Compound & Space group & Case & Functional & Remark & Surface formation energy [J/m2] \\
\hline
(11-20)-oriented InNi2PdSb surface & P3m1 & 4.2-Å-thick slab & r²SCAN+rVV10 & - & 1.33 \\
(100)-oriented Zn2MgSe2Te surface & Imm2 & 4.1-Å-thick slab & r2SCAN meta-GGA & - & 0.30 \\
(100)-oriented Ni3Co4 surface & Immm & 3.6-Å-thick slab & vdW-DF-cx & doubtful: it includes the strain energy of another functional's geometry & 3.32 \\
(001)-oriented IrMgO4 surface & P21/c & 7.5-Å-thick slab & DFT (PBEsol) & - & 1.40 \\
(101)-oriented WVGe4 surface & P4/mmm & 9.1-Å-thick slab & DFT (PBEsol) & - & 1.83 \\
(010)-oriented SnCsFBr2 surface & P21/m & 13.1-Å-thick slab & vdW-DF3-opt1 & doubtful: it includes the strain energy of another functional's geometry & 0.29 \\
K2NaNbO4 & I-4 & (100) surface, 8.6 Å film & DFT (PBEsol) & - & 0.42 \\
Ti3Nb2Ru5 & P4/mmm & (101) surface, 12.0 Å film & HSE06 hybrid DFT & doubtful: it includes the strain energy of another functional's geometry & 2.77 \\